Formula  Space group  System  Functional  Remark  Result
Ti₅In₃  Cmmm, No. 65  -  HSE06  -  N(E) within ~0.4 eV of E_F 0.762 states/eV per atom
NiCu₅  C2/m, No. 12  -  PBEsol  -  average volume per atom 11.1 Å^3/atom
Pb₄SnS₅(100) slab  I4/m, No. 87  13.9-Å-thick slab  HISS+SOC  -  electron affinity (EA) 4.19 eV
CdP2  Pna21  Pb substituting for P (site 2 of 2), 1 in 16  HSE06  doubtful: it includes the strain energy of another functional's geometry  ΔE_sub 1.96 eV